First-principles data

m-HfO₂, F_O-S_O, charge 0, spin 1/2, on the O site with 3 Hf at a mean 2.08 Å and the O site with 3 Hf at a mean 2.08 Å, about C1 symmetry, nucleus: Hf with 5 O at 2.12 to 2.20 Å, 1 F at 2.30 Å and 1 S at 2.40 Å, with the most spin
functional: PBEsol on HSE06 geometries
remark: hardly checked against measurements for such a metal; this charge is never the stable one; the orbital term is left out, and may be large; the isotropic part lacks core polarization
isotropic ¹⁷⁷Hf hyperfine coupling a: -10.5 MHz
axial ¹⁷⁷Hf hyperfine coupling b (A∥ = a + 2b): -5.61 MHz